DFT results

| formula | symmetry | theory | remark | highest zone-center phonon [cm⁻¹] |
|---|---|---|---|---|
| trigonal HfZrCN | P3m1 | PET-MAD-S 1.6 (machine-learned potential) | without LO-TO splitting | 688 |
| trigonal FeCoNi | P3m1 | EAM (force field) | without LO-TO splitting | 266 |
| rhombohedral ScAlSb<sub>2</sub> | R3m | GGA-PBE | without LO-TO splitting | 285 |
| tetragonal MgZnF<sub>4</sub> | P-42<sub>1</sub>m | SevenNet-l3i5 (machine-learned potential) | without LO-TO splitting | 489 |